## InGa5As6 (Cm), (010) surface, 12.4 Å film
LDA results
valence band maximum below the vacuum level: 5.1 eV